First-principles data

IrSbS (Pmn21), (100) surface, 7.7 Å film | hybrid DFT (HSE06) (remark: doubtful: the step to a band edge, which was taken from another method's bands, may not hold here) | electron affinity (EA) 4.90 eV